DFT-r2SCAN run on Na2CrTi2S6 in C2/m finished: energy above the convex hull = 8 meV/atom, cohesive energy (E_coh) = 4.44 eV atom⁻¹, calculated density = 2.98 g/cm^3
DFT-r2SCAN run on Hf2ZrNi2Pt2As4 in No. 6 finished: atomic volume = 17.0 Å^3/atom